Computed values

1. gaseous InBr3(CO), name: tribromo(carbonyl)indium: ωB97M-V//ωB97X-D3(BJ) weight of In-centered 5s orbitals in the fragmented anion's excess-electron orbital 37 %, weight of Br-centered 4p orbitals in the fragmented anion's excess-electron orbital 37 %, weight of In-centered 5p orbitals in the fragmented anion's excess-electron orbital 19 %, portion of the attached electron's MO in the fragmented anion not spanned by the occupied free-atom shells 6 %, r_rms of the excess-electron orbital (fragmented anion) 2.3 Å